Simulation summary

When MgZnO2 (Pmc21) is calculated with HSE, the calculated VBM–CBM gap is 3.9 eV. As measured, Mg0.5Zn0.5O (alloy) has a band gap of 4.5 eV (film, metastable solid solution).

When CaMn2Co5 (P63/mmc) is calculated with r²SCAN, the crystal density is 6.55 g cm⁻³, the energy above the convex hull of competing phases is 210 meV per atom, the cohesive energy (E_coh) is 3.92 eV atom⁻¹ and the electronic DOS g(EF) is 0.62 per eV per atom.

We ran r²SCAN on the (012) surface of LuReN3 (Pnma) and found that its surface energy per unit area is 1.4 J/m2.

We ran r²SCAN on the (100) surface of KClF4 (I4/mcm) and found that its surface energy per unit area is 0.2 J/m2.

We ran HSE06+D3 on triclinic NiTe7O15 (P1, No. 1) and found that its ΔEf is -1.0 eV atom⁻¹.

We ran r2SCAN+rVV10 on monoclinic NiMnTe3 (Cm, No. 8) and found that its ΔEf is -0.3 eV atom⁻¹.

We ran r²SCAN on the (130) orthorhombic Rb2SiP2 surface (Ibam, No. 72) and found that its surface energy per unit area is 0.2 J/m2.

We ran r²SCAN on rhombohedral CuScO3 (R3c, No. 161) and found that its largest site-resolved magnetic moment is 0.85 μB, its saturation magnetization is 0.00 T and its energy by which FM order is favored over the best competing order is -187 meV per magnetic atom.